DFT results

According to GGA-PBEsol, orthorhombic Hf4CN3 (space group Cmmm, orthorhombic) (-3% uniaxial deformation along [100]) has a calculated E_g of 0.00 eV.
At the GGA-PBE level, hexagonal BP (space group P6_3mc, hexagonal) (at a pressure of 10 GPa) shows a calculated E_g of 0.81 eV. When BP (F-43m) at ambient pressure is measured, the band gap is 2.0 eV (298 K).